Computed values

## reaction Ru(cymene)(chd)* → Ru(cyclo[CH2CHCHCHCHCH])(cymene)* + H* on Ru(0001) precovered with 5.7 CO per nm², 1.59 nm² cell, chd: 1,3-cyclohexadiene, cymene: p-cymene
RPBE//rev-vdW-DF2 results
transition-state energy relative to that on the clean surface, both referenced to the gas phase: 0.93 eV

## H abstraction step Rh(N,N′-dimethylacetamidinate)(CO)2* → Rh(CH3NC(CH3)NCH2)(CO)2* + H* on rhodium(111) at an Al precoverage of 11.4 nm⁻², 1.57 nm² cell, Me-amd: N,N'-dimethylacetamidinate
RPBE//rev-vdW-DF2 results
remark: the layer has a lower arrangement that the search missed; the surface itself rearranges; the search may have missed a lower arrangement of the layer; it binds differently on the clean surface
transition-state energy relative to that on the clean surface, both referenced to the gas phase: -0.29 eV

## the reaction CH3CH2I* → C2H5* + I* on Ir(111) precovered with 1.9 (EtCp) per nm², 1.61 nm² cell
RPBE//rev-vdW-DF2 results
remark: the clean surface's cell may differ in width; further bonds break past the saddle
transition-state energy relative to that on the clean surface, both referenced to the gas phase: 0.36 eV

## the reaction CH3CH2I* → C2H5* + I* on Mo(110) precovered with 1.7 PhEt per nm², 1.75 nm² cell, PhEt: ethylbenzene
optB88-vdW//rev-vdW-DF2 results
remark: the same calculation in rev-vdW-DF2 missed its lab check on clean surfaces' barriers; a structure isn't fully relaxed; the search may have missed a lower arrangement of the layer; the clean surface's cell may differ in width
transition-state energy relative to that on the clean surface, both referenced to the gas phase: 0.07 eV